DFT results

With CCSD(T)//ωB97X-D3(BJ), we obtain for the fragmentation of gaseous PO₂(OH) into PO₂ and OH⁻ upon electron capture (remark: not checked against measurements) a thermodynamic threshold energy at 0 K of 2.76 eV.

Calculations on the gas-phase ion-pair formation e⁻ + Hacnac → CH3NHC(CH)CH3⁺ (rearranged) + CH3CO⁻ + e⁻ (parent molecule: 4-methylamino-3-penten-2-one) with ωB97M-V//ωB97X-D3(BJ) (remark: not checked against measurements) yield a thermodynamic threshold energy at 0 K of 8.79 eV.

With r²SCAN-D4//ωB97X-D3(BJ), we obtain for the gas-phase ion-pair formation e⁻ + WO2(NMe2) → WO2⁻ + NMe2⁺ + e⁻ (remark: not checked against measurements; a ground state's spin is unsure; the ion is taken intact, though it has a lower isomer) a thermodynamic threshold energy at 0 K of 10.77 eV.

Calculations on the gas-phase ion-pair dissociation e⁻ + CrO₂(OH) → CrO(OH)⁺ + O⁻ + e⁻ with CCSD(T)//ωB97X-D3(BJ) (remark: not checked against measurements; some of this molecule's thresholds have a large triples correction; spin-contaminated) yield a thermodynamic threshold energy at 0 K of 12.24 eV.